When monoclinic Li₃PSSe₃ in Cm is calculated with evGW@r²SCAN, the calculated smallest direct gap is 4.353 eV.
When tetragonal TaPt₃Zn₂ in P4/mmm is calculated with DFT (PBEsol), the V/N is 14.6 Å³ per atom.
We ran SevenNet-0 (machine-learned potential) on orthorhombic TaSi in Pnma (+0.5% uniaxial deformation along [001]) (remark: without LO-TO splitting) and found that its ω_max(Γ) is 381 cm^-1.
When cubic NiAl₇ in Fm3̄m is calculated with DFT (PBEsol), the resistivity ρ at 300 K is 10.1 μΩ·cm.